First-principles data

[DFT-r2SCAN] PtSbSe [Pmn2₁], (010)-oriented surface, thickness t = 20.7 Å: D(E) averaged from about 0.2 eV below to about 0.2 eV above EF = 0.469 states/eV per atom
[DFT-HSE06] LaRhNiSnAs [P4/nmm], (100)-oriented surface, thickness t = 6.4 Å (remark: doubtful: it includes the strain energy of another functional's geometry): γ_surf = 1.2 J/m^2
[DFT-HSE06] hexagonal CrSi₂, Cu-for-Si substitution, 1-in-18 replacement (remark: doubtful: it includes the strain energy of another functional's geometry): substitution energy = 1.1 eV
[DFT-r2SCAN] TaSn₂ [I4/mcm], (101)-oriented surface, thickness t = 8.6 Å: D(E) averaged from about 0.2 eV below to about 0.2 eV above EF = 0.451 states/eV per atom